Calculated properties

According to HSE, substitutional F at the O site in amorphous InGaZnO4 quenched at 270 K/ps (first coordination shell of the O site before defect formation: Ga 1.90 Å, Zn 1.98 Å, Zn 2.05 Å, In 2.19 Å) (remark: a learned potential made the glass; not checked against measurements; one site in one model) has a Fermi level, counted upwards from the conduction band minimum, at which the ion takes two electrons and parts into a neutral O vacancy and a distant ion (charge +1) of 0.63 eV.